With DFT (r2SCAN), we obtain for a neutral Sb$_{\mathrm{Ga}}$ center (next to 4 Sb) in Ga$_{3}$AsSb$_{2}$ (I$\bar{4}$m2, tetragonal) (supercell of 30 atoms) a mean radial displacement of the defect's first coordination shell (positive outward) of 0.264 Å and a displacement d$_{max}$ of the most displaced host atom of 0.265 Å.
With DFT-PBEsol, we obtain for a neutral V$_{\mathrm{Zr}}$ center (4-fold site) in HfZr$_{3}$O$_{8}$ (P$\bar{4}$2m, tetragonal) (supercell of 24 atoms) a mean radial displacement of the defect's first coordination shell (positive outward) of 0.057 Å and a displacement d$_{max}$ of the most displaced host atom of 0.282 Å.
With DFT-PBE, we obtain for a neutral V$_{\mathrm{O}}$ center (site 8 of 8) in MgZnO$_{2}$ (Cm, monoclinic) (supercell of 32 atoms) a mean radial displacement of the defect's first coordination shell (positive outward) of -0.133 Å and a displacement d$_{max}$ of the most displaced host atom of 0.263 Å.
Calculations on a neutral Si-on-Ni antisite in CoNiSi4 (P4/mmm) (24-atom cell) with DFT-PBE yield a mean radial displacement of the defect's first coordination shell (positive outward) of 0.093 Å and a displacement d$_{max}$ of the most displaced host atom of 0.093 Å.
Calculations on a neutral F vacancy in rock-salt CsF (Fm-3m) (32-atom cell) with DFT-PBE yield a mean radial displacement of the defect's first coordination shell (positive outward) of 0.104 Å and a displacement d$_{max}$ of the most displaced host atom of 0.104 Å.
With DFT (r2SCAN), we obtain for a neutral In-on-As antisite (site 2 of 2) in In5NP2As2 (Cm) (30-atom cell) a mean radial displacement of the defect's first coordination shell (positive outward) of 0.115 Å and a displacement d$_{max}$ of the most displaced host atom of 0.288 Å.
Calculations on a neutral Rh vacancy in RhPt (R-3m) (32-atom cell) with DFT-PBEsol yield a mean radial displacement of the defect's first coordination shell (positive outward) of -0.024 Å and a displacement d$_{max}$ of the most displaced host atom of 0.061 Å.
Calculations on a neutral V$_{\mathrm{Si}}$ center (site 3 of 13) in GeSi$_{13}$ (R3m, rhombohedral) (supercell of 42 atoms) with DFT-PBE yield a mean radial displacement of the defect's first coordination shell (positive outward) of -0.258 Å and a displacement d$_{max}$ of the most displaced host atom of 0.560 Å.